[GGA-PBEsol] rhombohedral Ca2Pt3Rh (space group R-3m), neutral V_Pt center, 24-atom cell, μi = μi(pure element): formation energy = 2.60 eV
[SCAN+rVV10] Ca3STe2 (space group P-3m1), (11-20) surface, 8.6 Å film: ionization energy = 4.70 eV
[GGA-PBEsol] Ga2AlAs3 (space group P21), neutral As vacancy (next to 1 Al and 3 Ga), 72-atom cell, from the pure elements (remark: doubtful): formation energy = 3.20 eV
[HSE] LiAgSc2Se4 (space group I-4): hole mass (harmonic mean over directions) = 1.742 m_e
[HSE] La2CuGa4Al3 (space group C222), Si substituting for Ga (site 2 of 3), 1 in 12: density of states within about 0.4 eV of the Fermi level = 0.251 states/eV per atom
[r²SCAN] tetragonal Rh2ScZr (space group P4/mmm), Hf_Sc center, 1 of 8 replaced: density of states within about 0.4 eV of the Fermi level = 0.731 states/eV per atom
[r2SCAN+rVV10] CaPt2Ga2 (space group P4/nmm), (100) surface, 8.2 Å film: work function = 3.89 eV
[r2SCAN+SOC] hexagonal CrMo2N4W (space group P-6m2): density of states within about 0.4 eV of the Fermi level = 0.521 states/eV per atom
[DFT-LDA] monoclinic Mo8TaW2 (space group C2/m) (remark: doubtful: it includes the strain energy of another functional's geometry): formation energy = -0.04 eV/atom
[HSE] DyNiIn2 (space group Cmcm): calculated band gap = 0.00 eV
[HSE] orthorhombic AlInSi2Sr3 (space group Imm2): density of states within about 0.2 eV of the Fermi level = 0.235 states/eV per atom
[HSE] (111)-oriented cubic F6PdRb2 surface (space group Fm-3m), 14.8-Å-thick slab: ionization energy = 8.65 eV
[SevenNet-l3i5 (machine-learned potential)] tetragonal Pt2SSe (space group P4/mmm): bulk modulus = 138 GPa
[WC] LaNiAu2 (space group Cmcm), (110) surface, 11.5 Å film: density of states within about 0.2 eV of the Fermi level = 0.575 states/eV per atom
[r²SCAN] Zr4Ti4Cu3Ag (space group I4mm): volume = 17.8 Å³/atom
[MACE-MPA-0 (machine-learned potential)] (110)-oriented tetragonal Ni5Sc4Sr surface (space group P4/mmm), 6.8-Å-thick slab: surface energy = 0.94 J/m2
[GGA-PBEsol] (100)-oriented tetragonal BiCY3 surface (space group P4/mbm), 6.9-Å-thick slab: calculated band gap = 0.00 eV
[optPBE-vdW] monoclinic alumina (space group C2/c) (remark: doubtful: it includes the strain energy of another functional's geometry): formation energy = -3.15 eV/atom; vs measured: Al2O3 (α, R-3c): formation enthalpy -1675 kJ/mol (298 K)
[r²SCAN] tetragonal AlCuV (space group P4/nmm), W_V center, 1 of 8 replaced: lattice constant a = 3.084 Å, lattice constant c = 8.427 Å, mean distance from the doped site to its 14 nearest neighbours = 2.779 Å, change in volume per atom = 1.037 %
[r²SCAN] KCl3 (space group P-1), (001) surface, 15.2 Å film: ionization energy = 7.32 eV
[r²SCAN] trigonal Hf3Se7TeZr (space group P3m1): density of states within about 0.4 eV of the Fermi level = 0.164 states/eV per atom
[PBEsol+D3(BJ)] cubic magnesium nitride (space group Ia-3) (remark: doubtful: it includes the strain energy of another functional's geometry): formation energy = -0.90 eV/atom; vs measured: formation enthalpy -461.08 kJ/mol, or -0.95575 eV/atom (298 K)
[GGA-PBEsol] cubic BaO6ScSrTi (space group F-43m): density of states within about 0.4 eV of the Fermi level = 0.610 states/eV per atom, shear modulus (Hill average) = 84.48 GPa, Young's modulus (Hill average) = 214.2 GPa, highest zone-centre vibration of the computed cell = 756.9 cm⁻¹, Poisson's ratio (Hill average) = 0.268, longitudinal speed of sound in a polycrystal = 7.102 km/s
[r²SCAN] (11-20)-oriented hexagonal Cu2SnSr surface (space group P63/mmc), 8.8-Å-thick slab: density of states within about 0.2 eV of the Fermi level = 0.418 states/eV per atom